* aqueous half-reaction [Cu(C6H5O7)(H2O)3]⁻ + e⁻ ⇌ [Cu(C6H5O7)(H2O)]²⁻ + 2 H2O, ligand, in any protonation state: citrate: LC-ωPBE-D3(BJ)/SMD//B3LYP-D4 with no outer waters and a literature proton hydration energy (remark: the same calculation in ωB97M-V/SMD missed its lab check; the method's mean absolute error on like measurements is 0.44 V) standard potential E° vs. SHE 0.14 V
* aqueous half-reaction [Sb(OH)4(H2O)2]⁺ + 2 H⁺ + 2 e⁻ ⇌ [Sb(OH)2(H2O)2]⁺ + 2 H2O: ωB97M-V/SMD//B3LYP-D4 with no outer waters (remark: this method missed its lab check; the method's mean absolute error on like measurements is 0.49 V) standard potential E° vs. SHE 0.86 V